clean molybdenum (110) surface, reaction Mo(NMe2)4 → C8H23MoN4* + H* (by C-H scission; Mo(NMe2)4 = tetrakis(dimethylamido)molybdenum) at a full inhibitor layer of acetylacetone (enol) (bound by Hacac → C5H7O2* + ½ H2; 3.3 per nm²), 1.54 nm² supercell
functional: r2SCAN+rVV10
remark: not checked against measurements; a product has no bond to the surface, and might desorb
E(adsorbed products) − E(separated reactants): 0.16 eV

the reaction cyclo[C(CHCH)CHCHCHCHCH]* → cyclo[C(CHC)CHCHCHCHCH]* + H* on Ru(10-11)
functional: harmonic transition-state theory on rev-vdW-DF2
remark: this method missed its lab check on barriers
log₁₀ of the forward rate constant k_f (s⁻¹) at 200 °C: 10.2
log₁₀ of the forward rate constant k_f (s⁻¹) at 300 °C: 10.7
log₁₀ of the forward rate constant k_f (s⁻¹) at 400 °C: 11.1
log10 of the reverse rate coefficient in s⁻¹ per surface site at 300 °C, for unit coverages of the reacting species: 6.3

the gas-phase reaction Al(CH3CH(CH2)CH3)2(dmap) → AlH(CH3CH(CH2)CH3)(dmap) + CH3C(CH2)CH3, dmap: 1-dimethylamino-2-propoxide
functional: RPBE//PBE0-D3(BJ)
remark: the same calculation in ωB97M-V missed its lab check on main-group barriers
transition-state enthalpy relative to reactants at 298 K, one step: 158.1 kJ mol⁻¹

decomposition of MoOCl2* into MoCl2* and O* over the Mo/Si-terminated (110) facet of MoSi2 in its tetragonal phase
functional: harmonic transition-state theory on optB88-vdW//rev-vdW-DF2
remark: the same calculation in rev-vdW-DF2 missed its lab check on barriers
log₁₀ of the forward rate constant k_f (s⁻¹) at 200 °C: 4.9
log₁₀ of the forward rate constant k_f (s⁻¹) at 300 °C: 6.4
log₁₀ of the forward rate constant k_f (s⁻¹) at 400 °C: 7.5
log10 of the reverse rate coefficient in s⁻¹ per surface site at 300 °C, for unit coverages of the reacting species: 7.5

amorphous InGaZnO4, In atom (bonded to 6 O at 2.09 to 2.35 Å), defect-free, quenched sample 8
functional: r2SCAN with semicore states
remark: such values missed their lab check, which had only other elements; a learned potential made the glass
¹¹⁵In C_Q: 162 MHz

monoclinic HfO2, F_i center, μ_tot(q = +1) = 2 μB, μ_tot(q = 0) = 1 μB, q = +1 in a metastable atomic configuration
functional: HSE06
remark: the same atoms are lower as another defect; from an extrapolated curve; such values missed their lab check
energy released on relaxing charge state +1 from the equilibrium geometry of charge state 0 to its own: 0.99 eV
Huang–Rhys factor for lattice relaxation after the charge-state change 0 → +1, evaluated in charge state +1: 33

initially bare Si0.5Ge0.5(100), with buckled dimers (p(2×2)), after adsorbing 8.2 Br per nm², 1.23 nm² surface cell
functional: RPBE//r2SCAN+rVV10
remark: a rebuilt layer, which a real surface needn't reach; one random arrangement of the alloy; r2SCAN+rVV10 missed its lab check on level shifts
vacuum level shift relative to the unmodified surface, referenced to the electrostatic potential deep in the slab: 0.74 eV

TiSi2 (space group Cmcm), interstitial oxygen diffusion, fastest diffusion direction [001], 1 bar O2, dilute limit assumed, compound formation neglected
functional: RPBE + harmonic transition-state theory on rescaled r2SCAN geometries and vibrations
remark: not checked against measurements; reaching this path from the most stable site may cost more
log10 permeability in atoms/(m·s) at 100 °C: 12.3
log10 permeability in atoms/(m·s) at 400 °C: 14.6
log10 permeability in atoms/(m·s) at 800 °C: 15.8

an isolated pair of neutral Kr and Lu atoms, lowest electronic state found, spin-unrestricted
functional: scalar-relativistic r2SCAN
⟨S^2⟩ at 0.8 Å separation: 0.75
⟨S^2⟩ at 0.9 Å separation: 0.75
⟨S^2⟩ at 1 Å separation: 0.78
⟨S^2⟩ at 1.1 Å separation: 0.90
⟨S^2⟩ at 1.2 Å separation: 3.76
⟨S^2⟩ at 1.3 Å separation: 0.76

Al7InN8 (space group Cm), Co_Al center, at the 4b lattice site of an ordered alloy, with 4 nitrogen neighbours averaging 1.89 Å from the site, atoms exchanged with the pure elemental phases
functional: HSE06
remark: a hybrid suits this metal reservoir poorly; not checked against measurements
defect formation energy with E_F halfway between the VBM and CBM: 3.66 eV
equilibrium charge state for a mid-gap Fermi level: -1 e
formation energy E_f of the defect with charge +1 for a Fermi level at the top of the valence band: 3.44 eV
formation energy E_f of the defect with charge 0 for a Fermi level at the top of the valence band: 3.87 eV
formation energy E_f of the defect with charge -1 for a Fermi level at the top of the valence band: 5.94 eV

Cu vacancy in the (311) surface of fcc Cu, bulk-truncated surface, enlarged supercell with 165 sites
functional: RPBE
remark: the same calculation in r2SCAN missed its lab check on pure metals' adatoms
migration barrier parallel to [0-11]: 0.48 eV
diffusion barrier E_m perpendicular to [0-11]: 0.79 eV

organosilicate glass (SiCOH) with two methyl groups to three Si (modelled as Si27C18O45H54), one HF molecule, at one cell's lowest site, centred 2.37 Å from the nearest atom of the undisturbed glass, closest contact H to O 1.61 Å
functional: rev-vdW-DF2 on r2SCAN+rVV10 geometries
remark: not checked against measurements; the glass is a bond-switching model
E_sol (vs. free gas, < 0 if bound): -0.56 eV